First-principles data

- perfect crystal of fcc Cu, tensile test along the (210) normal at 0 K with fixed in-plane lattice parameters and no shear, slip prevented by using the smallest cell, tension taken as positive: PBEsol normal component of stress at 18% extension 21.2 GPa, normal component of stress at 21% extension 22.2 GPa, normal component of stress at 24% extension 22.9 GPa, normal component of stress at 27% extension 23.3 GPa, normal component of stress at 30% extension 23.5 GPa, normal component of stress at 33% extension 23.6 GPa
- the Σ3 (111)[1-10] symmetric tilt grain boundary in bcc W, pulled along its normal at 0 K with the lateral lattice held, 30-site bicrystal 4.5 Å across at its narrowest with boundaries 14 Å apart, 450 eV cutoff, strain counted from the clean bicrystal's length, tension positive: RPBE (remark: not fully relaxed) normal component of stress at 23.25% extension 28.1 GPa, normal component of stress at 24% extension 27.9 GPa
- a perfect crystal of CsCl-type IrAl, pulled normal to (111) at 0 K with the lateral lattice held and no shear, in its smallest cell, which allows no slip, tension positive: r2SCAN normal component of stress at 30% extension 36.6 GPa, normal component of stress at 33% extension 36.3 GPa, normal component of stress at 36% extension 35.8 GPa
- Σ = 9 (114) symmetric tilt boundary about [1-10] in bcc molybdenum decorated with interstitial carbon, C at one atom per 0.21 nm² of GB, loading along the GB normal at 0 K, no Poisson relaxation, 36-site bicrystal cell, narrowest dimension 4.5 Å, GB separation 14 Å, strain from clean bicrystal length L$_0$, σ > 0 in tension: r2SCAN normal component of stress at 18% extension 37.8 GPa, normal component of stress at 18.75% extension 38.3 GPa